DFT results

Formula & System & Functional & Remark & Result \\
\hline
structurally rearranged, initially clean (001) face of monoclinic ZrO2 that has adsorbed 0.9 HF molecules per square nanometer & 1.07 nm² slab cell & r2SCAN+rVV10 & from a provisional projection & pre-modification mean ICOHP of the back bonds to Zr that survive, at surface O that becomes bonded to 1 added H -6.33 eV; post-modification mean ICOHP of surviving back bonds to Zr at surface O bonded to 1 added H -3.92 eV \\
a-SiO2 (4.1 OH/nm²) & band of the O-H stretch of hydrogen-bonded OH bonded to Si (the highest in wavenumber of 3 such; one mode per cell) at the reacting site after the step O-H* + SiMe3(OEt) → O-SiMe2(OEt)* + CH4, 1.5 nm² per periodic cell & rev-vdW-DF2 & one small patch, and a learned potential made the glass; the product may have lower forms & d_avg of the bonds involved in the stretching mode 0.993 angstrom \\